DFT results

compound  symmetry  functional  remark  electron effective mass m* [m_0]
CSi9  I-4  TASK  -  0.26
BaMg4O5  C2/m, no. 12  GGA-PBEsol  -  0.38
Sr4Sn2TeSe5  C2/m, no. 12  GGA-PBEsol  -  0.23
HgZn3SeTe3  Amm2, no. 38  r2SCAN+D4  -  0.10
Sr2CdC3N6  C2/m, no. 12  TASK  -  1.09
CdPb2SeTe2  I-4m2  GGA-PBEsol  doubtful  0.49
BeHgZn2Te4  P-4m2, no. 115  GGA-PBEsol  -  0.08
InCdBiBr4Cl2  C2  r²SCAN  -  0.92
Ga4Al3As7  R3m, no. 160  HISS  -  0.34
BaSrSbI  R3m, no. 160  r2SCAN+SOC  -  0.42
Sc2YGaN4  R3m, no. 160  LDA  -  0.31
BaCa2Bi2  P-3m1, no. 164  EV93  -  0.55
LiIrS2  P-3m1, no. 164  GGA-PBEsol  doubtful  0.42
MgTl2SiS4  I-42m, no. 121  GLLB-SC  -  0.33
Gd6TeO12  R-3  HSE  -  0.62
HgGaAlTeS2Se  P1, no. 1  optB86b-vdW  -  0.16
Cd4As3P5  P2, no. 3  LDA  -  0.26
Al6PAs2Sb3  P3m1  r2SCAN+D4  -  0.18
Ga2MoWO8F2  P-4m2, no. 115  EV93  -  1.66
Rb4HCl3  Pm-3m, no. 221  r²SCAN  -  0.75
Cd6S4TeSe  Cm, no. 8  r²SCAN  -  0.13
KTlS  P3m1, no. 156  GGA-PBEsol  -  0.28
Na2HOCl  P2_1/m, no. 11  r2SCAN+D3(BJ)-ATM  -  0.44
Y5GaN6  P2/m, no. 10  TASK  -  0.29
ZnGa2Se2  R-3m, no. 166  r²SCAN  -  0.15
Li5VO5  C2/m, no. 12  GGA-PBEsol  doubtful  1.18
In3Al3P5Sb  Cm, no. 8  GGA-PBEsol  -  0.15
YAgSe2  P-42_1m, no. 113  GGA-PBEsol  -  0.32
H2ScBr5  P1  rev-vdW-DF2  doubtful  1.85
Mg2ZnHgS4  P-42m  GGA-PBEsol  -  0.18
NaAlBiH  P6_3mc, no. 186  vdW-DF-cx  -  0.06
CsRbK2I4  P2/m, no. 10  WC  -  0.32